{"formula": "BAlSbAs", "sg": "Pc", "case": "superlattice with 2/2 periodicity", "xc": "PET-OMat-S (machine-learned potential)", "enthalpy of formation [eV/atom]": 0.2}
{"formula": "vanadium ditelluride", "case": "two-dimensional crystal, two monolayers stacked with a 180° twist, tellurium above tellurium", "xc": "rev-vdW-DF2", "magnetic moment [μ_B/atom]": 0.3}
{"formula": "Ga3P2As", "sg": "Cm", "xc": "MACE-MPA-0 (machine-learned potential)", "volume [A^3/atom]": 22}
{"formula": "Pt2NiPdSi4", "sg": "Pm", "case": "superlattice with 1/1 periodicity", "xc": "MACE-MPA-0 (machine-learned potential)", "volume [A^3/atom]": 14}
{"formula": "Cu2OSe", "sg": "C2", "xc": "LDA (VWN)", "density of states N(E) averaged over approximately EF ± 0.4 eV [states/eV per atom]": 0.398}
{"formula": "Sr2TiRuO6", "sg": "P4/mmm", "xc": "TPSS", "remark": "doubtful: it includes the strain energy of another functional's geometry", "enthalpy of formation [eV/atom]": -2.5}
{"formula": "TaNbS2Se2", "sg": "P3m1", "case": "superlattice with 4/4 periodicity", "xc": "PBE+rVV10L", "remark": "doubtful", "density of states N(E) averaged over approximately EF ± 0.4 eV [states/eV per atom]": 0.652}
{"formula": "MoWS3Se", "sg": "P3m1", "case": "superlattice with 1/1 periodicity", "xc": "LDA", "volume [A^3/atom]": 18}
{"formula": "Mo6IrPt", "sg": "Pm-3", "case": "superlattice with 1/1 periodicity", "xc": "PET-MAD-S 1.6 (machine-learned potential)", "volume [A^3/atom]": 15}
{"formula": "CoNiSi2Ge2", "sg": "R3m", "case": "superlattice with 4/4 periodicity", "xc": "PBE", "density of states N(E) averaged over approximately EF ± 0.4 eV [states/eV per atom]": 0.273}
{"formula": "bismuth(III) selenide", "case": "two-dimensional crystal, two monolayers stacked with a 180° twist, selenium above bismuth", "xc": "PBE+D3(BJ)", "calculated band gap [eV]": 0.5}
{"formula": "anatase (titanium dioxide)", "xc": "PBEsol", "elastic modulus C44 [GPa]": 46.87}
{"formula": "PtAg2Au2", "sg": "P2/c", "case": "superlattice with 2/2 periodicity", "xc": "PBEsol", "density [g/cm3]": 16.39, "average nearest-neighbor distance [Å]": 2.822, "lattice parameter a [Å]": 11.84, "unit cell dimension b [Å]": 5.675, "length of lattice vector c [Å]": 4.908, "lattice parameter β (conventional cell) [degrees]": 98.53}
{"formula": "AlGaSb2", "sg": "P3m1", "xc": "PET-OMat-S (machine-learned potential)", "volume [A^3/atom]": 30}
{"formula": "CdHgS2", "sg": "Pca21", "case": "superlattice with 2/2 periodicity", "xc": "r2SCAN", "density [g/cm3]": 6.063, "average nearest-neighbor distance [Å]": 2.552, "lattice parameter a [Å]": 7.249, "unit cell dimension b [Å]": 8.356, "length of lattice vector c [Å]": 6.821, "mean Cd–neighbor distance (4 nearest neighbors) [Å]": 2.549}
{"formula": "SnPb3Te4", "sg": "R3m", "xc": "PET-OMAD-S (machine-learned potential)", "enthalpy of formation [eV/atom]": -0.4}
{"formula": "HfTiGe2", "sg": "Amm2", "xc": "MS2", "calculated band gap [eV]": 0.0}
{"formula": "Al2GeI2", "case": "sheet", "xc": "LDA (VWN)", "calculated band gap [eV]": 0.0}
{"formula": "HgPbMg2Se4", "sg": "P3m1", "case": "2 + 2 superlattice", "xc": "PBEsol", "me* [m_e]": 0.12}
{"formula": "Hf2S2SeTe", "sg": "Cm", "xc": "LDA", "remark": "doubtful: it includes the strain energy of another functional's geometry", "enthalpy of formation [eV/atom]": -1.4}
{"formula": "SnCl4", "sg": "P2/c", "xc": "GW (G0W0 from PBE)", "calculated band gap [eV]": 4.6}
{"formula": "niobium disulfide", "case": "two-dimensional crystal, two monolayers stacked with a 180° twist, sulfur above niobium", "xc": "PBE+D3(BJ)", "density of states N(E) averaged over approximately EF ± 0.2 eV [states/eV per atom]": 0.851, "interlayer binding energy Eb of the two sheets [J/m2]": 0.501}
{"formula": "molybdenum ditelluride", "case": "two-dimensional crystal, untwisted bilayer, Te facing a hollow of the other layer", "xc": "PBE", "remark": "doubtful", "ionization energy [eV]": 4.7}
{"formula": "PdFe2", "sg": "I4/mmm", "xc": "MACE-MPA-0 (machine-learned potential)", "bulk modulus K [GPa]": 144}